First-principles data

* HP1-SiS2: r2SCAN+D3(BJ) hole conductivity effective mass (directional harmonic mean) 1.501 m₀
* In3Ga3P2As4 in P3m1: DFT (r2SCAN) hole conductivity effective mass (directional harmonic mean) 0.136 m₀